First-principles data

* SnSi2O6 (10-1) surface (No. 15): r²SCAN surface energy γ 1.3 J m-2
* Pd4Be3P (No. 123): r²SCAN mean atomic volume 13 Å3/atom
* RaTiO3 (No. 99): r²SCAN+rVV10 crystallographic density D_x 7.85 g/cm³, signed distance to the hull of all other phases (positive above) 14 meV/atom, cohesive energy of the solid 6.40 eV per atom
* AlB2-type scandium diboride (10-12) surface: r²SCAN surface energy γ 3.1 J m-2
* Ca2PdC6 (No. 166): r²SCAN heat of formation -0.2 eV per atom
* LiZn2AlS4 (No. 7): r²SCAN compression modulus 63 GPa
* ScO(NO3) (No. 87): r²SCAN+rVV10 net magnetization 0.0 μB/atom
* Ti3Nb2Ru2 (No. 166): r²SCAN mean atomic volume 16 Å3/atom
* BaSrLa2Mg2As2O12 (P42/nnm): r²SCAN crystallographic density D_x 6.33 g/cm³, cohesive energy of the solid 5.52 eV per atom
* MnFe4Hg (Cmcm): r²SCAN crystallographic density D_x 9.45 g/cm³, signed distance to the hull of all other phases (positive above) 64 meV/atom, cohesive energy of the solid 3.66 eV per atom, density of states at the Fermi level 0.62 per eV per atom
* KNaSbAsF10 (No. 2): r²SCAN+rVV10 crystallographic density D_x 3.47 g/cm³, signed distance to the hull of all other phases (positive above) 30 meV/atom, cohesive energy of the solid 3.87 eV per atom
* ThSiS4 (I-42d): r²SCAN crystallographic density D_x 4.47 g/cm³, signed distance to the hull of all other phases (positive above) 36 meV/atom, cohesive energy of the solid 5.24 eV per atom
* LiCd2Zn2AlS6 (No. 122): r²SCAN+rVV10 mean atomic volume 21 Å3/atom
* CdSiN2 (Pna21), B on Si's site: r²SCAN, against HSE06's band edges donor level below the CBM 2.25 eV, dopant acceptor ionization energy E_A − E_V 0.84 eV, depth of the defect's deepest level from the nearer band edge 0.84 eV
* β-silicon nitride: r²SCAN rigidity modulus 131 GPa, Young's modulus (Y) 336 GPa; vs lab value: shear modulus 122 GPa (β), Young's modulus 320 GPa (ceramic, 298 K, hot-pressed, density 3.12 g/cm3)
* Pb3SnTe4 (Pm-3m): HSE06 calculated direct gap E_g^dir 0.36 eV, calculated band gap with SOC 0.00 eV
* CsY2Au6 (P6/mmm): r²SCAN mean atomic volume 26 Å3/atom
* NaSr3Hf2Ta3N10 (No. 1): r²SCAN crystallographic density D_x 8.30 g/cm³, cohesive energy of the solid 6.18 eV per atom
* In2GaAlTe4 (No. 156): r²SCAN+rVV10 net magnetization 0.0 μB/atom
* GdScWO6 (No. 150): BEEF-vdW calculated E_g 3.1 eV
* GaAsO4 (gallium arsenate) (No. 113): r²SCAN compression modulus 224 GPa
* K3Ni2IO9 (No. 194): r²SCAN+U crystallographic density D_x 3.85 g/cm³, signed distance to the hull of all other phases (positive above) 95 meV/atom
* MgIn4Te4 (No. 12): r²SCAN+rVV10 net magnetization 0.0 μB/atom
* GaSBr (010) surface (No. 29): r²SCAN+rVV10 surface energy γ 0.1 J m-2
* Mg18Ni8ZnGaSb8Te12 (No. 6): r²SCAN net magnetization 0.0 μB/atom
* Sr3Ir5Te13 (No. 12): r²SCAN mean atomic volume 29 Å3/atom
* SnGe4 (121) surface (No. 88): r²SCAN+rVV10 electron work function 4.9 eV
* CsMgTeBr (P-42m): r²SCAN+rVV10 heat of formation -1.5 eV per atom
* TlBi2 (10-11) surface (No. 191): r²SCAN+rVV10 surface energy γ 0.4 J m-2
* Rb2Sb4O11 (C2/m): r²SCAN heat of formation -1.7 eV per atom
* LaRu2B2 (111) surface (No. 70): r²SCAN+rVV10 surface energy γ 1.9 J m-2
* Sc2HfO5 (C2/c): r²SCAN high-frequency relative permittivity 4.26, lowest optical phonon frequency ω_opt(Γ) 111 cm^-1, maximum zone-center phonon frequency with LO-TO splitting 784 cm^-1